DFT results

PBEsol run on GaAlZr₆P (space group P6̄, hexagonal) finished: polycrystalline P-wave velocity = 5.690 km/s, shear sound speed (polycrystalline) = 3.115 km/s, Debye temperature from elastic wave velocities = 383.3 K
r2SCAN run on (110)-oriented Heusler InPd₂Er surface, thickness t = 9.4 Å finished: surface formation energy = 0.96 J m-2
r2SCAN+rVV10 run on stannite copper cadmium tin sulphide, Fe on the Cu site (FeCu), 1 out of 8 finished: net spin magnetic moment per cell = 3.074 Bohr magnetons, max. atomic spin moment m_s = 2.866 Bohr magnetons
PBEsol run on Al₂Mn₂YC (space group P4/mmm, tetragonal), neutral Mn on the Al site (MnAl), 24-site supercell finished: average DOS within approximately ±0.4 eV of the Fermi level = 0.638 states/eV per atom, spin polarization P close to the Fermi level = -3.00 %, net spin magnetic moment per cell = 8.785 Bohr magnetons, max. atomic spin moment m_s = 2.021 Bohr magnetons